{"compound": "CsN5", "space_group": "I4cm", "method": "HSE06", "theoretical E_g (direct) [eV]": 7.39, "mass per unit volume [g/cc]": 3.01, "energy above the convex hull of competing phases [meV per atom]": 91}
{"compound": "SOBr2", "space_group": "Pca21", "method": "r2SCAN+D4", "theoretical E_g (direct) [eV]": 2.82}
{"compound": "thallium(I) chloride", "space_group": "P213", "experiment": "TlCl (CsCl structure, Pm-3m): smallest direct gap 3.41 eV (4.2 K, X6+ to X6-)", "method": "HSE06", "theoretical E_g (direct) [eV]": 3.59}
{"compound": "MgBeTe2", "space_group": "Pna21", "method": "r²SCAN", "theoretical E_g (direct) [eV]": 2.97}
{"compound": "Rb3ZrF7", "space_group": "Fmm2", "system": "no spin", "method": "PBE0", "theoretical E_g (direct) [eV]": 8.33, "mass per unit volume [g/cc]": 3.63}
{"compound": "copper mercury iodide", "space_group": "I-42m", "method": "HSE06", "theoretical E_g (direct) [eV]": 1.63}
{"compound": "CoFeO3", "space_group": "R3c", "method": "r2SCAN+U", "theoretical E_g (direct) [eV]": 2.15}
{"compound": "K3TcO2F3", "space_group": "P4/mmm", "method": "r²SCAN", "theoretical E_g (direct) [eV]": 1.17}
{"compound": "Li2Al2SeSCl4", "space_group": "P2/c", "method": "HSE06", "theoretical E_g (direct) [eV]": 5.51}
{"compound": "ordered Ge0.5Si0.5P", "space_group": "R3m", "method": "HSE06", "theoretical E_g (direct) [eV]": 2.66}
{"compound": "MnMo2O7", "space_group": "P312", "method": "r2SCAN+U", "theoretical E_g (direct) [eV]": 2.72}
{"compound": "AgGaSi2P4", "space_group": "I-4", "method": "HSEsol", "theoretical E_g (direct) [eV]": 1.79, "mass per unit volume [g/cc]": 3.88, "energy above the convex hull of competing phases [meV per atom]": -6}